With r²SCAN+U+rVV10, we obtain for Rb$_{2}$CuVBr$_{6}$ in P$\bar{3}$m1, No. 164 a DOS at the Fermi level of 0.14 per eV per atom.
Calculations on CmCl$_{3}$ in P6$_{3}$/m, No. 176 with r²SCAN shifted to the HSE06 gap yield a photon energy at which the direct absorption coefficient reaches 1 μm⁻¹ of 5.62 eV, a calculated absorption onset energy minus bandgap of 0.05 eV, a photon energy at which the direct absorption coefficient reaches 10 μm⁻¹ of 5.70 eV, an α$_{dir}$(589 nm) of 0.00 per μm and a η$_{max}$ of an ideal 0.5 μm thick solar cell (direct transitions only) of 0.0 %.
Calculations on La3InGe in Fmmm with DFT (r2SCAN) yield a DOS at the Fermi level of 0.67 per eV per atom.
Calculations on Sc$_{3}$MgO in Pm, No. 6 with DFT (r2SCAN) yield a μ$_{0M}$ of 0.032 T and a spin polarisation at the Fermi level of 8 %.
Calculations on Ti$_{6}$AgIn$_{5}$ in Cmmm, No. 65 with DFT (r2SCAN) yield a stiffness coefficient c$_{11}$ of 158 GPa, a stiffness coefficient c$_{12}$ of 87.4 GPa, a stiffness coefficient c$_{13}$ of 62.3 GPa, a stiffness coefficient c$_{22}$ of 158 GPa, a stiffness coefficient c$_{23}$ of 62.2 GPa and a stiffness coefficient c$_{33}$ of 168 GPa.
Calculations on Fe$_{2}$Pd$_{8}$Au in C2/m, No. 12 with DFT (r2SCAN) yield a stiffness coefficient c$_{44}$ of 80.2 GPa, a stiffness coefficient c$_{55}$ of 39.9 GPa, a stiffness coefficient c$_{66}$ of 81.7 GPa, a stiffness coefficient c$_{15}$ of -15.8 GPa, a stiffness coefficient c$_{25}$ of 4.7 GPa and a stiffness coefficient c$_{35}$ of 15.7 GPa.
With r²SCAN+rVV10, we obtain for Na$_{2}$MgZrTe$_{4}$ in P2/m, No. 10 a calculated VBM–CBM gap of 0.4 eV.
Calculations on C$_{15}$H$_{10}$Cl$_{2}$O in P$\bar{1}$, No. 2 with hybrid DFT (HSE06) yield a calculated smallest direct band-gap energy E$_{g}$,dir of 2.97 eV and a calculated E$_{g}$^SOC of 2.95 eV.
With hybrid DFT (HSE06), we obtain for nordenskiöldine (CaSn(BO$_{3}$)$_{2}$) a calculated smallest direct band-gap energy E$_{g}$,dir of 6.24 eV, a calculated E$_{g}$^SOC of 5.88 eV and a calculated lowest direct energy gap with spin–orbit effects of 6.24 eV.
With r²SCAN+rVV10, we obtain for Ba$_{4}$SbP in P4/mmm, No. 123 an Im ε$_{inter}$ at ħω = 0.5 eV of 12, an Im ε$_{inter}$ at ħω = 0.75 eV of 2.0, an Im ε$_{inter}$ at ħω = 1 eV of 2.3, an Im ε$_{inter}$ at ħω = 1.25 eV of 2.1, an Im ε$_{inter}$ at ħω = 1.5 eV of 4.0 and an Im ε$_{inter}$ at ħω = 2 eV of 4.0.
With DFT (r2SCAN), we obtain for La$_{12}$Si$_{5}$Bi in Immm, No. 71 a V/N of 31 Å³ per atom.
With r²SCAN+U, we obtain for La$_{2}$CoAlO$_{6}$ in R$\bar{3}$, No. 148 a basal-plane hole effective mass of 4.9 m0 and a m*$_{h}$,∥c of 3.2 m0.
With DFT (r2SCAN), we obtain for La$_{2}$Sn$_{5}$ in Cmmm, No. 65 a Drude plasma frequency of 3.37 eV, a √⟨v_F²⟩ of 5.81 ×10⁵ m/s, a product of resistivity and mean free path of 27.5 ×10⁻¹⁶ Ω m², a ħω_p,min of 2.44 eV, a largest principal plasma frequency of 3.85 eV and a resistivity × MFP along the best axis of 22.2 ×10⁻¹⁶ Ω m².
With r²SCAN+rVV10, we obtain for Cs$_{3}$As$_{2}$Cl$_{9}$ in P$\bar{3}$m1, No. 164 a chlorine 3p band centre (filled states only, valence band top at zero) of -2.46 eV.
With DFT (r2SCAN), we obtain for La$_{3}$NiSn$_{2}$ in Pnma, No. 62 a number of 5s electrons per tin atom in filled states of 1.3, a barycentre of the filled part of the Sn 5s band referenced to the Fermi energy of -7.12 eV, a number of 5p electrons per tin atom in filled states of 3.0 and a barycentre of the filled part of the Sn 5p band referenced to the Fermi energy of -1.72 eV.
With DFT (r2SCAN), we obtain for NaPt5Ge2 in Immm a DOS at the Fermi level of 0.32 per eV per atom.
Calculations on La$_{2}$Rh$_{5}$B$_{4}$ in Fmmm, No. 69 with DFT (r2SCAN) yield an unscreened Drude plasma frequency ħω_p of 2.70 eV, an unscreened plasma energy (minimum over polarisation directions) of 1.91 eV, a lowest plasmon energy ħω_pl of 12.82 eV, a percentage of solar radiation absorbed by an opaque slab of 47 %, a VLT (10 nm film) of 25 % and a spectral width of the hyperbolic regime of 0.00 eV.
With DFT (r2SCAN), we obtain for Ni$_{3}$Te$_{4}$ in C2/m, No. 12 a number of 3d electrons per nickel atom in filled states of 8.9, a barycentre of the filled part of the Ni 3d band referenced to the Fermi energy of -2.24 eV, a number of 5s electrons per tellurium atom in filled states of 1.9, a barycentre of the filled part of the Te 5s band referenced to the Fermi energy of -12.11 eV, a number of 5p electrons per tellurium atom in filled states of 4.2 and a barycentre of the filled part of the Te 5p band referenced to the Fermi energy of -4.08 eV.
Calculations on Y$_{2}$VIr$_{3}$ in R$\bar{3}$m, No. 166 with DFT (r2SCAN) yield a V/N of 18 Å³ per atom.
With hybrid DFT (HSE06), we obtain for LiAgSe in Pmn2$_{1}$, No. 31 a calculated smallest direct band-gap energy E$_{g}$,dir of 1.52 eV and a calculated E$_{g}$^SOC of 1.51 eV.
Calculations on Sr$_{2}$Pt in P$\bar{6}$2m, No. 189 with DFT (r2SCAN) yield a Sr–Pt nearest-neighbor distance of 3.11 Å.
Calculations on Ti$_{3}$Nb$_{3}$Ge$_{2}$ in R32, No. 155 with DFT (r2SCAN) yield a number of 4p electrons per germanium atom in filled states of 3.1 and a barycentre of the filled part of the Ge 4p band referenced to the Fermi energy of -3.35 eV.
With r²SCAN+rVV10, we obtain for LaBiSe in I4/mmm an ε′(633 nm) of 5.2 and an imaginary permittivity ε″ at 633 nm of 4.8.
Calculations on Cs$_{3}$Y$_{2}$ScSe$_{6}$ in C2/m, No. 12 with r²SCAN+rVV10 yield a hole effective mass along the a axis of 0.54 m0, a hole effective mass along b of 0.54 m0 and an out-of-plane hole effective mass (⊥ ab) of 4.3 m0.
Calculations on V$_{3}$OF$_{11}$ in P1, No. 1 with r²SCAN+U+rVV10 yield a ⟨V$_{Bader}$⟩(V) of 6.6 Å³, a ⟨V$_{Bader}$⟩(O) of 14.1 Å³ and a ⟨V$_{Bader}$⟩(F) of 13.6 Å³.
Calculations on Cu$_{2}$FeOCl$_{2}$ in Cmc2$_{1}$, No. 36 with r²SCAN+U shifted to the HSE06 gap yield a calculated absorption onset energy minus bandgap of 0.39 eV, a photon energy at which the direct absorption coefficient reaches 10 μm⁻¹ of 3.98 eV, an α$_{dir}$(589 nm) of 0.00 per μm and a η$_{max}$ of an ideal 0.5 μm thick solar cell (direct transitions only) of 5.5 %.
Calculations on Cs$_{4}$CuGe$_{2}$O$_{7}$ in P$\bar{1}$, No. 2 with r²SCAN+U yield a total magnetic moment per atom of 0.0 μB per atom.
Calculations on NiSbBO5 in C2/c with r²SCAN+U yield a ⟨μ$_{spin}$(Ni)⟩ including induced moments of 2 μB.
With r²SCAN+U, we obtain for Na$_{2}$MnCr$_{2}$O$_{6}$ in C2/m, No. 12 an electric field gradient V$_{zz}$ at Na of -1.24 ×10²¹ V/m², a η$_{Q}$(Na) of 0.03, an abs(C$_{Q}$) for Na of 3.11 MHz, a highest Na NQR frequency of 1.56 MHz, an electric field gradient V$_{zz}$ at Mn of -1.63 ×10²¹ V/m² and a η$_{Q}$(Mn) of 0.83.
With DFT (r2SCAN), we obtain for GdYRu$_{2}$Si$_{4}$ in Pm, No. 6 a DOS at the Fermi level of 0.38 per eV per atom.
Calculations on Ba$_{3}$SrBi$_{2}$S in Immm, No. 71 with r²SCAN+rVV10 yield a bulk modulus K of 32 GPa.
With r²SCAN+rVV10, we obtain for La$_{3}$RuTe$_{2}$ in I4/mmm, No. 139 an electric field gradient V$_{zz}$ at Ru of 16.4 ×10²¹ V/m², a η$_{Q}$(Ru) of 0.00, an abs(C$_{Q}$) for Ru of 183 MHz, a highest Ru NQR frequency of 54.9 MHz, an electric field gradient V$_{zz}$ at Te of -2.63 ×10²¹ V/m² and a η$_{Q}$(Te) of 0.00.